Simulation summary

Crystal; Space group; System; Theory; Remark; Relative defect energy ΔE at a site with 3 aluminum and 3 phosphorus neighbours, 1.7 Å from the fault mid-plane on the anion-face side [eV]
aluminium phosphide (AlP); F4̄3m, no. 216; interstitial helium at an intrinsic stacking fault on the (111) plane, charge state 0, relative to its most stable bulk site; HSE06 on r2SCAN geometries (VASP); not checked against measurements; -0.185